1. shorted ZrO$_2$ FeCAP (Pca21 phase, (001) orientation) with IrAl(110) on both sides, 8 cation planes thick, CsCl-type IrAl strained to fit the film, abrupt single-domain model, polarization counted from cubic fluorite, at the interface that the polarization points toward: r²SCAN+rVV10 (remark: not checked against measurements) areal density of contacts from the film's Zr to the electrode's Ir 12.5 per nm², shortest length of contacts from the film's Zr to the electrode's Ir 2.76 Å, mean length of contacts from the film's Zr to the electrode's Ir 3.10 Å, areal density of contacts from the film's Zr to the electrode's Al 13.8 per nm², shortest length of contacts from the film's Zr to the electrode's Al 2.93 Å, mean length of contacts from the film's Zr to the electrode's Al 3.15 Å
2. Pca2_1 Hf$_{0.5}$Zr$_{0.5}$O$_2$(111) ferroelectric capacitor with Ir(111) electrodes under short-circuit boundary conditions, 4 cation planes thick, ordered alloy, fcc Ir strained to fit the film, abrupt single-domain model, polarization counted from cubic fluorite, at the interface that the polarization points away from: r²SCAN+rVV10 (remark: not checked against measurements) areal density of contacts from the film's Zr to the electrode's Ir 13.3 per nm², shortest length of contacts from the film's Zr to the electrode's Ir 3.06 Å, mean length of contacts from the film's Zr to the electrode's Ir 3.39 Å